{"compound": "thallium oxide Tl₄O₃", "space_group": "P2₁/m", "method": "PBE+D3(BJ)", "computed bandgap energy [eV]": 0.68}
{"compound": "EuHfKNbO₆", "space_group": "F-43m", "method": "HSE06 hybrid DFT", "magnetic moment [Bohr magnetons per atom]": 0.70}
{"compound": "half-Heusler HfNiSi", "method": "GGA-PBE", "remark": "doubtful", "mean high-frequency relative permittivity": 19.65, "long-wavelength refractive index n_∞ averaged over polarisation directions": 4.433}
{"compound": "B₆P (boron subphosphide)", "space_group": "R-3m", "system": "P = 1.5 GPa", "method": "DFT-LDA", "V/N [Å³/atom]": 8.4}
{"compound": "H₂MnO₂", "system": "nanosheet", "method": "PW91", "IP [eV]": 2.09}
{"compound": "HfS3", "space_group": "P21/m", "system": "+3% biaxial strain in the (001) plane", "method": "PBE+D3(BJ)", "V/N [Å³/atom]": 20.7}
{"compound": "Ge4Si3C", "space_group": "Cm", "system": "-3.6% biaxial strain in the (001) plane, other dimensions held", "method": "GGA-PBEsol", "computed bandgap energy [eV]": 0.00}
{"compound": "WS2", "space_group": "P63/mmc", "system": "+1.5% shear strain between [11-20] and [0001]", "method": "HSE06@PBE", "computed bandgap energy [eV]": 1.33, "experiment": "unstrained WS2 (P63/mmc): band gap 1.4 eV (bulk, indirect)"}